Task: estimate the TPSSh result for PbCd2SeTe2 (No. 156) (pressure: 2 GPa).
Answer: computed Eg (direct) 1.192 eV

Task: estimate the HISS result for Ta2Se5 (No. 59).
Answer: computed Eg (direct) 1.866 eV

Q: What does B1WC give for Cd2Zn4STe2Se3 (No. 8)?
A: The computed Eg (direct) is 1.687 eV.

Task: estimate the PBE0 result for Y4HfSi3O14 (No. 166).
Answer: computed Eg (direct) 6.980 eV